At the RPBE on r2SCAN geometries level, the recoil ejection of GeBr from the surface of initially bare Ge(100), with buckled dimers (p(2×2)), then modified (added Br: 6.3 per nm²) (kick along the outward normal to the group GeBr as a whole, which has 3 Ge-Ge bonds to the surface and whose Ge lies 2.18 Å below the highest atom, 1.28 nm² cell at 0 K) (remark: the same calculation in r2SCAN missed its lab check on differences between elements' cohesive energies) shows a frozen-geometry removal energy E$_{rem}$ of neutral GeBr of 3.62 eV.

According to PBEsol on HSE06 geometries, a Sc–Ga defect pair (ScSi–GaSi) in 4H-SiC (4H polytype, charge -1, spin 1/2, on the hexagonal site of Si and the quasi-cubic site of Si, about Cs symmetry, nucleus: C with 3 Si at 1.84 to 1.85 Å and 1 Ga at 1.98 Å, 3.11 Å from the atom with the most spin, mean of 2 alike) has an isotropic ¹³C hyperfine coupling constant of 3.25 MHz, a ¹³C anisotropic hyperfine parameter b (A∥ = a + 2b) of 3.81 MHz and a net spin within the atom's Voronoi cell of 0.036 electrons.

At the r2SCAN+rVV10 on rev-vdW-DF2 geometries level, an ordered monolayer of the sulfonic acid C6H6O3S (R-SO3H → RSO3* + ½ H2, R = phenyl) on pristine Co(0001) (surface density 3.17 molecules per nm², 1 in each cell) (remark: not checked against measurements; uncertain by about 0.2 μB) shows a change in spin moment of the ferromagnetic slab upon adsorption of 0.4 μB per molecule.

At the binary-encounter-Bethe (BEB) theory on Hartree-Fock orbitals with an ωB97M-V threshold level, gaseous Hf(NHtBu)(OMe)3 (name: (tert-butylamido)trimethoxohafnium) (remark: not checked against measurements) shows a maximum total electron-impact ionization cross section of 29.4 Å² and an electron energy E$_{max}$ at peak ionization cross section of 81 eV.

According to r²SCAN, an O atom (bonded to 3 Ga; 3.68 Å from the defect) at an O vacancy holding one H (charge -1; as H on metal; the missing O was bonded to 3 Ga; nearest metals Ga at 2.0 Å, Ga at 2.0 Å, Ga at 2.6 Å, Ga at 2.7 Å and Ga at 3.0 Å) in amorphous Ga$_{2}$O$_{3}$ (a-Ga$_{2}$O$_{3}$) (remark: not checked against measurements; a learned potential made the glass; metals trap two of the electrons; without the cell's charged background, about 0.2 eV higher per unit of positive charge; with the core hole its sign may differ) has an initial-state O 1s core-level shift (CLS) from the mean O binding energy in the defect-free film of -0.44 eV and an initial-state ΔBE(O 1s) vs. the same atom without the defect of -0.28 eV.

According to r2SCAN on HSE06 geometries, a N–F defect pair (NO–FO) in rutile SnO$_{2}$ (#136) (charge +1, spin 1/2, about C2v symmetry, nucleus: O with 3 Sn at 2.05 to 2.09 Å, 2.9 Å from the atom with the most spin, mean of 4 alike) has a ¹⁷O NQCC of 6.31 MHz and a net spin within the atom's Voronoi cell of 0.016 electrons.

At the rev-vdW-DF2 level, the surface reaction HCOOH(ads) → HCO(ads) + OH(ads) on CO-covered Mo(110) (10.7 CO per nm²) (supercell area of 1.12 nm²) (remark: this method missed its lab check on clean surfaces' barriers; the barrier may be too high, as the path starts above the reactants' lowest state) shows an activation energy from the adsorbed reactant of 0.79 eV, an E$_{a}$ of the reverse step, with the products adsorbed apart as the reference of 1.78 eV and a ΔE$_{TS}$ relative to the clean surface (gas-phase reference for both) of 1.51 eV.

At the r²SCAN level, BAs (F-43m) with a substitutional sulfur concentration of 2.3×10²¹ cm⁻³ (6.25% of the arsenic sublattice) (periodic arrangement of neutral dopant atoms, cell size and shape as in the undoped r2SCAN bulk) (remark: the same calculation in HSE06 missed its lab check) shows an optical effective mass change with SOC relative to the value without SOC (undoped host, rigid bands, equal electron count) of 0.0 %.

According to rev-vdW-DF2, Al(Me-amd)(CH3)2 adsorbed on Al/Cu-terminated η2-CuAl(001) (axes b < c < a) (Me-amd: N,N'-dimethylacetamidinate) (remark: this method missed its lab check on binding energies) has a harmonic-oscillator adsorption free energy at 10 Pa, 200 °C of -0.22 eV, a harmonic-oscillator adsorption free energy at 10 Pa, 300 °C of 0.14 eV and a harmonic-oscillator adsorption free energy at 10 Pa, 400 °C of 0.48 eV.

At the PBEsol level, the tetragonal P42/nmc phase of HfO$_{2}$ with Al (3.12% of cation sites) and Sc (3.12% of cation sites), charge-balanced by vacancies on 1.56% of the O sublattice (σ = 0, single SQS configuration, Hf$_{30}$AlScO$_{63}$) (remark: not checked against measurements; the tetragonal cell is distorted, and is tetragonal only on average) shows a direction-averaged optical permittivity of 5.04.

At the PBEsol ΔSCF on r2SCAN+rVV10 geometries level, a C atom (in C2H5; bonded to 3 H and C) of the adsorbed product of the step GaEt3 → GaEt2* + Et* on bare m-HfO$_{2}$($\bar{1}$11) surface (adsorbate coverage of 0.76 per nm²) (remark: not checked against measurements; the product may have lower forms) shows a carbon 1s core-electron binding energy shift (ΔCEBE) relative to the C site bonded to 3 H and one C in gaseous Ga(C2H5)3 of -1.02 eV.

At the r2SCAN+rVV10 level, the etch step *InBr + Br2(g) → *InBr-Br + Br (on 1 P), where Br is shared with In (Br2 splitting its Br-Br bond; once the site has reacted with 1 Br2) on clean InP(110) (1.47 nm² supercell) (remark: the saddle covers only a later part of the step) shows an indium-bromine distance in the transition-state geometry, for the bond that forms of 2.99 Å, a Br-Br distance at the transition state, a bond that the reaction breaks of 3.44 Å and a lower bound on the imaginary frequency of the transition state of 43 cm-1.

At the PBEsol on HSE06 geometries level, an O vacancy with added F (charge +1; 1.0 Å into the amorphous InGaZn4O7 from the interface; nearest its centre are F at 0.0 Å, In at 2.1 Å and In at 2.1 Å) in a stack of a-Al$_{2}$O$_{3}$-coated a-InGaZn$_{4}$O$_{7}$ (remark: atoms' shifts narrowly missed their lab check; one small model of the interface; includes a wider rearrangement of the stack) shows an initial-state Zn 2p binding energy shift due to the defect, for a single atom 2.7 Å from the defect centre of 0.17 eV, an initial-state Zn 2p binding energy shift due to the defect, for a single atom 2.8 Å from the defect centre of 0.73 eV, an initial-state Al 2p binding energy shift due to the defect, for a single atom 2.8 Å from the defect centre of 0.05 eV, an initial-state O 1s binding energy shift due to the defect, for a single atom 3.1 Å from the defect centre of 0.47 eV, a change in O 1s binding energy on introducing the defect (initial-state model, single atom, lower in value of 2 kinds of site 3.4 Å from the defect centre) of 0.21 eV and a defect-induced chemical shift of the oxygen 1s binding energy (initial state, one atom, higher-valued of 2 environments at 3.4 Å from the defect centre) of 0.62 eV.

According to RPBE on r2SCAN geometries, Cd diffusion by exchange with a vacancy in cubic ZrN (#225) (substitutional on the N site, paired with V_N) (remark: not checked against measurements; activation energies built on it missed their lab check) has a barrier to long-range 3D migration of 3.06 eV and an energy of the highest solute–vacancy exchange transition state above the lowest-energy solute–vacancy pair of 2.24 eV.

At the r2SCAN-D4/SMD//B3LYP-D4 with no outer waters level, the aqueous conversion of [Ta(C7H4O3)(OH)3(H2O)] (distorted octahedral, singlet, ligand bound by 1 carboxyl O and 1 phenolic O) to [Ta(C7H5O3)(OH)4(H2O)] (octahedral, singlet, ligand bound by 1 carboxyl O, protonated at phenolic O) (balanced by liquid water; ligand, in any protonation state: salicylate) (remark: not checked against measurements) shows a standard free energy change ΔG° at 25 °C of 10.4 kJ mol⁻¹.

At the ωB97X-D3(BJ) level, gaseous W(CO)4(NCMe)⁻ (doublet, anion of: (acetonitrile)tetracarbonyltungsten) shows a Hirshfeld charge of the tungsten atom of 0.05 e, a minimum Hirshfeld charge on a single CO ligand of -0.25 e, a highest sum of the C and O Hirshfeld charges within one carbonyl ligand of -0.16 e, a Hirshfeld charge of coordinated acetonitrile of -0.28 e and a net Hirshfeld spin population at the W site of 0.32.

According to HSE06 (relaxed in HSE06), a molecule of O$_{2}$ occupying an interstice in an amorphous oxide of In and Zn in the atomic ratio 1:3 (at a site beside a void where it rests at charge 0 as a triplet O2 molecule, with O bonded to Zn at 2.45 Å, In at 2.46 Å, and O bonded to Zn at 2.34 Å, Fermi level at the conduction band minimum, against O2 gas) (remark: a learned potential made the glass; not checked against measurements, and a related check on crystals missed; without dispersion; one site in one model) has an E$_{form}$, charge state -1 of 0.56 eV and an E$_{form}$, charge state -2 of 0.26 eV.

According to r²SCAN, an Ir atom occupying a Ti lattice site (IrTi) in rutile TiO$_{2}$ (#136) (spin magnetic moments of 1 and 0 μB in charge states 0 and -1, respectively) (remark: depends on the cell's size; such energies were too low in their lab check) has a vertical PL energy, conduction band electron captured by the defect at q = 0 of 0.46 eV and a vertical photoionisation energy for electron release from charge state -1 of 1.52 eV.

According to r²SCAN, an In atom (bonded to 5 O; to 6 O without the defect; 2.58 Å from the defect) at an O vacancy (charge +2; the missing O was bonded to 2 In, 1 Ga and 1 Zn; nearest metals In at 2.5 Å, Zn at 2.5 Å, In at 2.6 Å, Ga at 3.1 Å and Ga at 3.1 Å) in amorphous InGaZnO_x (In/Ga/Zn molar ratio 3/2/1) (remark: such values missed their lab check, which had only other elements; a learned potential made the glass) has a ¹¹⁵In NMR quadrupolar coupling parameter C_Q of 200 MHz and an EFG tensor asymmetry of 0.47.

At the r2SCAN+rVV10//rev-vdW-DF2 level, Cl adatom added to Al/Ni-terminated NiAl(110) precovered with Cl at 7.5 nm⁻² (supercell area of 0.94 nm²) (remark: the same calculation in rev-vdW-DF2 missed its lab check on clean surfaces) shows an E$_{ad}$ (negative = bound) of -3.77 eV and an adsorption energy relative to that on the clean surface (positive = destabilized) of -0.31 eV.

According to ωB97X-D3(BJ), gaseous SeMe(OtBu) (name: (tert-butoxo)(methyl)selenium) has an E$_{ZPE}$ of 4.472 eV.

According to r2SCAN ΔSCF on r2SCAN+rVV10 geometries, a surface C atom (bonded to 3 C, and to Cl of the adsorbate; 0.1 Å above the adsorbate-free surface's top heavy atom) beside intact adsorbed MoO2Cl2 on bare diamond(100) with an (2×1) reconstruction of symmetric dimers (adsorbate coverage of 0.99 per nm²) (remark: its lab check passed, but had no case like this; partly dissociated, with a bond stretched by over 18%) has an E$_{B}$(C 1s) (adsorbate-free surface E$_{vac}$ = 0, calibrated to one experimental line) of 291.84 eV, a C 1s CLS relative to the substrate component of 0.89 eV, an initial-state C 1s chemical shift referenced to the substrate signal of 1.03 eV and a ΔBE_final(C 1s) vs. substrate peak of -0.14 eV.

At the HISS + one-dimensional multiphonon theory with HSE06 coupling level, Ge on Si's site next to a vacancy of O in alpha-quartz SiO2 (P3221) (net spin 1 μB at charge -1 and 0 μB at charge -2) (remark: the same atoms are lower as another defect; the repulsion is overstated; such values missed their lab check badly, and real capture can be far faster) shows an electron capture cross-section σ$_{n}$ at room temperature via direct multiphonon emission, defect charge q = -1 before capture of 2.2e-22 cm².

At the r2SCAN+rVV10 level, a surface Ir atom (bonded to 9 Ir, and to C of the adsorbate; 0.1 Å above the adsorbate-free surface's top heavy atom) beside the adsorbed product of the step OMe* → H2C=O* + H* (earlier: OMe is adsorbed alone) on bare Ir(111) (coverage 0.98 per nm²) (remark: the product may have lower forms) shows a smallest bonded Ir–Ir distance of 2.69 Å, a maximum Ir–Ir bond length of 2.76 Å and a length of the Ir-C bond to the adsorbed species of 2.08 Å.